Within binary-encounter-Bethe (BEB) theory on Hartree-Fock orbitals with an ωB97M-V threshold, gaseous PdH2 (name: palladium dihydride) (remark: not checked against measurements; Hartree-Fock's electronic state may differ from DFT's; a species has a lower, rearranged form) is found to have a total electron-impact ionization cross section at 70 eV of 5.90 Å², a total electron-impact ionization cross section at 100 eV of 5.83 Å², a total electron-impact ionization cross section at 200 eV of 4.83 Å², a total electron-impact ionization cross section at 500 eV of 2.98 Å² and a total electron-impact ionization cross section at 1000 eV of 1.84 Å².
Within binary-encounter-Bethe (BEB) theory on Hartree-Fock orbitals with an ωB97M-V threshold, gaseous Ge(O)Me (name: methyloxogermanium) (remark: not checked against measurements; its ionization threshold is unsure) is found to have a total electron-impact ionization cross section at 70 eV of 7.40 Å², a total electron-impact ionization cross section at 100 eV of 7.18 Å², a total electron-impact ionization cross section at 200 eV of 5.67 Å², a total electron-impact ionization cross section at 500 eV of 3.32 Å² and a total electron-impact ionization cross section at 1000 eV of 2.01 Å².
gaseous Pd(OAc)2 (name: bis(acetato)palladium) was studied in binary-encounter-Bethe (BEB) theory on Hartree-Fock orbitals with an ωB97M-V threshold (remark: not checked against measurements; Hartree-Fock's electronic state may differ from DFT's), where its total electron-impact ionization cross section at 70 eV equals 17.7 Å², its total electron-impact ionization cross section at 100 eV equals 18.1 Å², its total electron-impact ionization cross section at 200 eV equals 15.6 Å², its total electron-impact ionization cross section at 500 eV equals 9.73 Å² and its total electron-impact ionization cross section at 1000 eV equals 6.06 Å².
Within binary-encounter-Bethe (BEB) theory on Hartree-Fock orbitals with an ωB97M-V threshold, gaseous PtS2 (name: platinum disulfide) (remark: not checked against measurements; its ionization threshold is unsure; Hartree-Fock's electronic state may differ from DFT's; spin-contaminated) is found to have a total electron-impact ionization cross section at 70 eV of 12.1 Å², a total electron-impact ionization cross section at 100 eV of 11.7 Å², a total electron-impact ionization cross section at 200 eV of 9.19 Å², a total electron-impact ionization cross section at 500 eV of 5.39 Å² and a total electron-impact ionization cross section at 1000 eV of 3.26 Å².
Within binary-encounter-Bethe (BEB) theory on Hartree-Fock orbitals with an ωB97M-V threshold, gaseous BF(OH) (name: fluoro(hydroxo)boron) (remark: not checked against measurements) is found to have a total electron-impact ionization cross section at 70 eV of 4.08 Å², a total electron-impact ionization cross section at 100 eV of 4.25 Å², a total electron-impact ionization cross section at 200 eV of 3.74 Å², a total electron-impact ionization cross section at 500 eV of 2.39 Å² and a total electron-impact ionization cross section at 1000 eV of 1.51 Å².
gaseous VMe3 (name: trimethylvanadium) was studied in binary-encounter-Bethe (BEB) theory on Hartree-Fock orbitals with an ωB97M-V threshold (remark: not checked against measurements; Hartree-Fock's electronic state may differ from DFT's), where its total electron-impact ionization cross section at 70 eV equals 13.4 Å², its total electron-impact ionization cross section at 100 eV equals 13.0 Å², its total electron-impact ionization cross section at 200 eV equals 10.3 Å², its total electron-impact ionization cross section at 500 eV equals 6.07 Å² and its total electron-impact ionization cross section at 1000 eV equals 3.69 Å².
gaseous SnMeCl2 (name: dichloro(methyl)tin) was studied in binary-encounter-Bethe (BEB) theory on Hartree-Fock orbitals with an ωB97M-V threshold (remark: not checked against measurements), where its total electron-impact ionization cross section at 70 eV equals 12.8 Å², its total electron-impact ionization cross section at 100 eV equals 12.2 Å², its total electron-impact ionization cross section at 200 eV equals 9.28 Å², its total electron-impact ionization cross section at 500 eV equals 5.26 Å² and its total electron-impact ionization cross section at 1000 eV equals 3.14 Å².
Within binary-encounter-Bethe (BEB) theory on Hartree-Fock orbitals with an ωB97M-V threshold, gaseous PMe2(SMe) (name: (methanethiolato)dimethylphosphine) (remark: not checked against measurements) is found to have a total electron-impact ionization cross section at 70 eV of 16.2 Å², a total electron-impact ionization cross section at 100 eV of 15.4 Å², a total electron-impact ionization cross section at 200 eV of 11.8 Å², a total electron-impact ionization cross section at 500 eV of 6.70 Å² and a total electron-impact ionization cross section at 1000 eV of 4.01 Å².
Within binary-encounter-Bethe (BEB) theory on Hartree-Fock orbitals with an ωB97M-V threshold, gaseous CrI2 (name: chromium diiodide) (remark: not checked against measurements; its ionization threshold is unsure; Hartree-Fock's electronic state may differ from DFT's) is found to have a total electron-impact ionization cross section at 70 eV of 13.6 Å², a total electron-impact ionization cross section at 100 eV of 12.5 Å², a total electron-impact ionization cross section at 200 eV of 9.30 Å², a total electron-impact ionization cross section at 500 eV of 5.27 Å² and a total electron-impact ionization cross section at 1000 eV of 3.16 Å².
Within binary-encounter-Bethe (BEB) theory on Hartree-Fock orbitals with an ωB97M-V threshold, gaseous FeCp(OH) (name: (cyclopentadienyl)(hydroxo)iron) (remark: not checked against measurements; its ionization threshold is unsure; Hartree-Fock's electronic state may differ from DFT's) is found to have a total electron-impact ionization cross section at 70 eV of 15.1 Å², a total electron-impact ionization cross section at 100 eV of 15.1 Å², a total electron-impact ionization cross section at 200 eV of 12.5 Å², a total electron-impact ionization cross section at 500 eV of 7.66 Å² and a total electron-impact ionization cross section at 1000 eV of 4.75 Å².
gaseous SiEt(OMe)3 (name: ethyltrimethoxysilane) was studied in binary-encounter-Bethe (BEB) theory on Hartree-Fock orbitals with an ωB97M-V threshold (remark: not checked against measurements), where its total electron-impact ionization cross section at 70 eV equals 20.1 Å², its total electron-impact ionization cross section at 100 eV equals 20.1 Å², its total electron-impact ionization cross section at 200 eV equals 16.5 Å², its total electron-impact ionization cross section at 500 eV equals 9.91 Å² and its total electron-impact ionization cross section at 1000 eV equals 6.06 Å².
gaseous SiCl(SH) (name: chloro(sulfanyl)silicon) was studied in binary-encounter-Bethe (BEB) theory on Hartree-Fock orbitals with an ωB97M-V threshold (remark: not checked against measurements), where its total electron-impact ionization cross section at 70 eV equals 10.3 Å², its total electron-impact ionization cross section at 100 eV equals 9.62 Å², its total electron-impact ionization cross section at 200 eV equals 7.18 Å², its total electron-impact ionization cross section at 500 eV equals 4.01 Å² and its total electron-impact ionization cross section at 1000 eV equals 2.38 Å².
Within binary-encounter-Bethe (BEB) theory on Hartree-Fock orbitals with an ωB97M-V threshold, gaseous CrOBr (name: bromooxochromium) (remark: not checked against measurements; its ionization threshold is unsure; Hartree-Fock's electronic state may differ from DFT's) is found to have a total electron-impact ionization cross section at 70 eV of 8.31 Å², a total electron-impact ionization cross section at 100 eV of 8.15 Å², a total electron-impact ionization cross section at 200 eV of 6.66 Å², a total electron-impact ionization cross section at 500 eV of 4.06 Å² and a total electron-impact ionization cross section at 1000 eV of 2.51 Å².
gaseous GeCl3(NHMe) (name: trichloro(methylamino)germane) was studied in binary-encounter-Bethe (BEB) theory on Hartree-Fock orbitals with an ωB97M-V threshold (remark: not checked against measurements), where its total electron-impact ionization cross section at 70 eV equals 16.4 Å², its total electron-impact ionization cross section at 100 eV equals 15.9 Å², its total electron-impact ionization cross section at 200 eV equals 12.5 Å², its total electron-impact ionization cross section at 500 eV equals 7.23 Å² and its total electron-impact ionization cross section at 1000 eV equals 4.35 Å².
gaseous SeHMe (name: hydrido(methyl)selenium) was studied in binary-encounter-Bethe (BEB) theory on Hartree-Fock orbitals with an ωB97M-V threshold (remark: not checked against measurements), where its total electron-impact ionization cross section at 70 eV equals 7.71 Å², its total electron-impact ionization cross section at 100 eV equals 7.24 Å², its total electron-impact ionization cross section at 200 eV equals 5.44 Å², its total electron-impact ionization cross section at 500 eV equals 3.06 Å² and its total electron-impact ionization cross section at 1000 eV equals 1.82 Å².
gaseous Be(OH) (name: hydroxoberyllium) was studied in binary-encounter-Bethe (BEB) theory on Hartree-Fock orbitals with an ωB97M-V threshold (remark: not checked against measurements), where its total electron-impact ionization cross section at 70 eV equals 3.82 Å², its total electron-impact ionization cross section at 100 eV equals 3.69 Å², its total electron-impact ionization cross section at 200 eV equals 2.95 Å², its total electron-impact ionization cross section at 500 eV equals 1.76 Å² and its total electron-impact ionization cross section at 1000 eV equals 1.08 Å².
gaseous SnH3(NHtBu) (name: (tert-butylamido)trihydridotin) was studied in binary-encounter-Bethe (BEB) theory on Hartree-Fock orbitals with an ωB97M-V threshold (remark: not checked against measurements), where its total electron-impact ionization cross section at 70 eV equals 17.8 Å², its total electron-impact ionization cross section at 100 eV equals 17.1 Å², its total electron-impact ionization cross section at 200 eV equals 13.4 Å², its total electron-impact ionization cross section at 500 eV equals 7.72 Å² and its total electron-impact ionization cross section at 1000 eV equals 4.65 Å².
Within binary-encounter-Bethe (BEB) theory on Hartree-Fock orbitals with an ωB97M-V threshold, gaseous HMe-amd (name: N,N'-dimethylacetamidine) (remark: not checked against measurements) is found to have a total electron-impact ionization cross section at 70 eV of 14.5 Å², a total electron-impact ionization cross section at 100 eV of 14.2 Å², a total electron-impact ionization cross section at 200 eV of 11.4 Å², a total electron-impact ionization cross section at 500 eV of 6.76 Å² and a total electron-impact ionization cross section at 1000 eV of 4.11 Å².
gaseous BMeF (name: fluoro(methyl)boron) was studied in binary-encounter-Bethe (BEB) theory on Hartree-Fock orbitals with an ωB97M-V threshold (remark: not checked against measurements), where its total electron-impact ionization cross section at 70 eV equals 5.54 Å², its total electron-impact ionization cross section at 100 eV equals 5.53 Å², its total electron-impact ionization cross section at 200 eV equals 4.57 Å², its total electron-impact ionization cross section at 500 eV equals 2.78 Å² and its total electron-impact ionization cross section at 1000 eV equals 1.72 Å².
gaseous GaCl2(dmp) (name: dichloro(3-dimethylaminopropyl)gallium) was studied in binary-encounter-Bethe (BEB) theory on Hartree-Fock orbitals with an ωB97M-V threshold (remark: not checked against measurements), where its total electron-impact ionization cross section at 70 eV equals 23.2 Å², its total electron-impact ionization cross section at 100 eV equals 22.7 Å², its total electron-impact ionization cross section at 200 eV equals 18.2 Å², its total electron-impact ionization cross section at 500 eV equals 10.8 Å² and its total electron-impact ionization cross section at 1000 eV equals 6.65 Å².
gaseous BF(NH2)2 (name: diaminofluoroborane) was studied in binary-encounter-Bethe (BEB) theory on Hartree-Fock orbitals with an ωB97M-V threshold (remark: not checked against measurements), where its total electron-impact ionization cross section at 70 eV equals 7.19 Å², its total electron-impact ionization cross section at 100 eV equals 7.32 Å², its total electron-impact ionization cross section at 200 eV equals 6.20 Å², its total electron-impact ionization cross section at 500 eV equals 3.84 Å² and its total electron-impact ionization cross section at 1000 eV equals 2.38 Å².
gaseous Ga(OAc) (name: (acetato)gallium) was studied in binary-encounter-Bethe (BEB) theory on Hartree-Fock orbitals with an ωB97M-V threshold (remark: not checked against measurements), where its total electron-impact ionization cross section at 70 eV equals 9.59 Å², its total electron-impact ionization cross section at 100 eV equals 9.67 Å², its total electron-impact ionization cross section at 200 eV equals 8.18 Å², its total electron-impact ionization cross section at 500 eV equals 5.17 Å² and its total electron-impact ionization cross section at 1000 eV equals 3.27 Å².
gaseous SiCl2(NCO) (name: dichloro(isocyanato)silicon) was studied in binary-encounter-Bethe (BEB) theory on Hartree-Fock orbitals with an ωB97M-V threshold (remark: not checked against measurements), where its total electron-impact ionization cross section at 70 eV equals 12.2 Å², its total electron-impact ionization cross section at 100 eV equals 12.0 Å², its total electron-impact ionization cross section at 200 eV equals 9.68 Å², its total electron-impact ionization cross section at 500 eV equals 5.73 Å² and its total electron-impact ionization cross section at 1000 eV equals 3.48 Å².
Within binary-encounter-Bethe (BEB) theory on Hartree-Fock orbitals with an ωB97M-V threshold, gaseous Ge(NH2)4 (name: tetraaminogermane) (remark: not checked against measurements) is found to have a total electron-impact ionization cross section at 70 eV of 13.4 Å², a total electron-impact ionization cross section at 100 eV of 13.1 Å², a total electron-impact ionization cross section at 200 eV of 10.5 Å², a total electron-impact ionization cross section at 500 eV of 6.22 Å² and a total electron-impact ionization cross section at 1000 eV of 3.78 Å².
gaseous TeCl(OiPr) (name: chloro(isopropoxo)tellurium) was studied in binary-encounter-Bethe (BEB) theory on Hartree-Fock orbitals with an ωB97M-V threshold (remark: not checked against measurements), where its total electron-impact ionization cross section at 70 eV equals 16.8 Å², its total electron-impact ionization cross section at 100 eV equals 16.2 Å², its total electron-impact ionization cross section at 200 eV equals 12.7 Å², its total electron-impact ionization cross section at 500 eV equals 7.40 Å² and its total electron-impact ionization cross section at 1000 eV equals 4.47 Å².
gaseous pyrimidine was studied in binary-encounter-Bethe (BEB) theory on Hartree-Fock orbitals with an ωB97M-V threshold (remark: not checked against measurements), where its total electron-impact ionization cross section at 70 eV equals 10.9 Å², its total electron-impact ionization cross section at 100 eV equals 10.8 Å², its total electron-impact ionization cross section at 200 eV equals 8.80 Å², its total electron-impact ionization cross section at 500 eV equals 5.27 Å² and its total electron-impact ionization cross section at 1000 eV equals 3.22 Å².
Within binary-encounter-Bethe (BEB) theory on Hartree-Fock orbitals with an ωB97M-V threshold, gaseous Mo(OH)4 (name: tetrahydroxomolybdenum) (remark: not checked against measurements; Hartree-Fock's electronic state may differ from DFT's) is found to have a total electron-impact ionization cross section at 70 eV of 10.8 Å², a total electron-impact ionization cross section at 100 eV of 11.1 Å², a total electron-impact ionization cross section at 200 eV of 9.64 Å², a total electron-impact ionization cross section at 500 eV of 6.06 Å² and a total electron-impact ionization cross section at 1000 eV of 3.78 Å².
Within binary-encounter-Bethe (BEB) theory on Hartree-Fock orbitals with an ωB97M-V threshold, gaseous ZrCl3(Me-amd) (name: trichloro(N,N'-dimethylacetamidinato)zirconium) (remark: not checked against measurements; Hartree-Fock's electronic state may differ from DFT's) is found to have a total electron-impact ionization cross section at 70 eV of 25.8 Å², a total electron-impact ionization cross section at 100 eV of 25.3 Å², a total electron-impact ionization cross section at 200 eV of 20.1 Å², a total electron-impact ionization cross section at 500 eV of 11.8 Å² and a total electron-impact ionization cross section at 1000 eV of 7.16 Å².
Within binary-encounter-Bethe (BEB) theory on Hartree-Fock orbitals with an ωB97M-V threshold, gaseous Fe(O2CH)2 (name: bis(formato)iron) (remark: not checked against measurements; Hartree-Fock's electronic state may differ from DFT's) is found to have a total electron-impact ionization cross section at 70 eV of 10.6 Å², a total electron-impact ionization cross section at 100 eV of 11.2 Å², a total electron-impact ionization cross section at 200 eV of 10.0 Å², a total electron-impact ionization cross section at 500 eV of 6.55 Å² and a total electron-impact ionization cross section at 1000 eV of 4.16 Å².
gaseous GaMe2(vinyl) (name: dimethyl(vinyl)gallium) was studied in binary-encounter-Bethe (BEB) theory on Hartree-Fock orbitals with an ωB97M-V threshold (remark: not checked against measurements), where its total electron-impact ionization cross section at 70 eV equals 13.9 Å², its total electron-impact ionization cross section at 100 eV equals 13.5 Å², its total electron-impact ionization cross section at 200 eV equals 10.8 Å², its total electron-impact ionization cross section at 500 eV equals 6.45 Å² and its total electron-impact ionization cross section at 1000 eV equals 3.99 Å².
Within binary-encounter-Bethe (BEB) theory on Hartree-Fock orbitals with an ωB97M-V threshold, gaseous SeCl(NH2) (name: amidochloroselenium) (remark: not checked against measurements) is found to have a total electron-impact ionization cross section at 70 eV of 9.64 Å², a total electron-impact ionization cross section at 100 eV of 9.20 Å², a total electron-impact ionization cross section at 200 eV of 7.09 Å², a total electron-impact ionization cross section at 500 eV of 4.06 Å² and a total electron-impact ionization cross section at 1000 eV of 2.43 Å².
gaseous PdCpF (name: (cyclopentadienyl)fluoropalladium) was studied in binary-encounter-Bethe (BEB) theory on Hartree-Fock orbitals with an ωB97M-V threshold (remark: not checked against measurements; Hartree-Fock's electronic state may differ from DFT's; a ground state's spin is unsure), where its total electron-impact ionization cross section at 70 eV equals 15.2 Å², its total electron-impact ionization cross section at 100 eV equals 15.3 Å², its total electron-impact ionization cross section at 200 eV equals 12.8 Å², its total electron-impact ionization cross section at 500 eV equals 7.88 Å² and its total electron-impact ionization cross section at 1000 eV equals 4.87 Å².